{"formula": "hexagonal YHBr2", "sg": "#194", "case": "-1.2% biaxial strain in the (0001) plane", "xc": "r2SCAN+D3(BJ)", "V/N [A^3/atom]": 21.7}
{"formula": "rhombohedral Mg6SeTe5", "sg": "#146", "xc": "BEEF-vdW", "V/N [A^3/atom]": 33.5}
{"formula": "L10 CoPd", "xc": "EAM (force field)", "V/N [A^3/atom]": 13.2}
{"formula": "Nb5Zn", "sg": "P-62m", "xc": "OFR2", "V/N [A^3/atom]": 17.4}
{"formula": "trigonal PbSi5C4Ge2", "sg": "#156", "xc": "HSE06", "V/N [A^3/atom]": 14.6}
{"formula": "cubic CoRh7", "sg": "#225", "xc": "LDA", "remark": "not the ground state; doubtful", "V/N [A^3/atom]": 12.9}
{"formula": "TaV2N3", "sg": "R32", "xc": "PET-OMAD-S (machine-learned potential)", "V/N [A^3/atom]": 9.2}
{"formula": "Ni3ZnC", "sg": "Pm-3m", "xc": "r2SCAN+rVV10", "V/N [A^3/atom]": 10.3}